DFT results

LiAgTa2O6 (space group R3), -1% biaxial strain in the (0001) plane | MACE-MPA-0 (machine-learned potential) | E_strained − E_unstrained 1.719 meV/atom | average in-plane stress (tensile positive) -2.366 GPa
ordered Hg0.5Zn0.5O (space group R3m) | PET-OMat-S (machine-learned potential) | lowest optical-branch frequency at the BZ center (negative for an imaginary mode) 35.85 cm-1
NiPtFeMn (space group Pmmm), -0.8% biaxial strain in the (001) plane | MACE-MPA-0 (machine-learned potential) | average volume per atom 13.0 Å^3/atom
SrLi4N2 (space group I41/amd), -1% biaxial strain in the (001) plane | PET-MAD-S 1.6+D3(BJ) (machine-learned potential) | E_strained − E_unstrained 1.122 meV/atom | average in-plane stress (tensile positive) -1.350 GPa
Ga7Cu2Gd3 (space group R-3m) | PBE+U | E_form -0.48 eV atom⁻¹
ordered MoS1.25Se0.75 (space group P3m1) | r2SCAN+rVV10 | calculated bandgap 0.15 eV
ordered YSc0.5In0.25Ga0.25N2 (space group Cm) | PBEsol | cell length a 21.77 Å | lattice parameter b 3.304 Å | unit cell dimension c 5.744 Å | crystallographic density D_x 6.006 g/cm^3 | mean nearest-neighbour (NN) spacing 2.267 Å | conventional-cell β 96.72 degrees
ordered Cs0.75Rb0.25Cl0.25I0.75 (space group R-3m), +2% biaxial strain in the (10-10) plane | MACE-MPA-0 (machine-learned potential) | average volume per atom 47.5 Å^3/atom
ordered Mg0.5Zn0.5O (space group P3m1) | PBEsol | relative total energy (Amm2 phase taken as zero) 3.41 meV/atom
Bi2FeSe4, two-dimensional structure, +1.5% biaxial strain in its plane | PBE | total magnetic moment per atom 0.06 Bohr magnetons per atom
NbGeO4 (space group Cmmm) | MACE-MPA-0 (machine-learned potential) | bulk modulus B_0 190 GPa
AlGa2N3 (space group P63mc), +3.38% shear strain between [0001] and [11-20] | PBEsol | average electron effective mass 0.21 m0
AlGa2Sc3N6 (space group Cm) | AM05 | calculated bandgap 2.45 eV
zirconium orthogermanate (space group Pmn21), -1.5% biaxial strain in the (100) plane | PBE | average electron effective mass 0.40 m0
ordered In0.5Ga0.5Se (space group P63mc) | PBE+D4 | calculated smallest valence-to-conduction band gap at the same k-point 0.367 eV
orthorhombic germanium(II) selenide | LDA (remark: doubtful: it includes the strain energy of another functional's geometry) | E − E_rocksalt 23.98 meV/atom